Simulation summary

| Formula | System | Theory | Remark | Energy of formation for charge state 0 [eV] | Energy of formation for charge state -1 [eV] | Energy of formation for charge state -2 [eV] |
|---|---|---|---|---|---|---|
| interstitial O2 in a-InGaZnO4 (cooling rate 3 K/ps) | at a site beside a void where it rests at charge 0 as a triplet O2 molecule, with O bonded to no metal, and O bonded to no metal, Fermi level at the conduction band minimum, against O2 gas | r2SCAN | a learned potential made the glass; not checked against measurements, and a related check on crystals missed; without dispersion; one site in one model | 0.51 | 0.16 | 0.25 |